compound; space group; case; theory; remark; result
hafnium (Hf); P6_3/mmc, #194; O_i diffusion, fastest diffusion direction, nearly isotropic, p(H2O) = p(H2) = 1 bar, assuming a dilute solution and no compound formation; RPBE + harmonic transition-state theory on rescaled r2SCAN geometries and vibrations; "the same calculation in r2SCAN missed its lab check on diffusivities; beyond the dilute limit, so only a formal value"; "log10 permeability in atoms/(m·s) at 100 °C 32.9; log10 permeability in atoms/(m·s) at 400 °C 27.3; log10 permeability in atoms/(m·s) at 800 °C 24.9"
gaseous MoCp(OMe)2⁻; -; triplet, anion of: (cyclopentadienyl)dimethoxomolybdenum; ωB97M-V//ωB97X-D3(BJ); -; ΔE(triplet → singlet) excluding zero-point energy 0.15 eV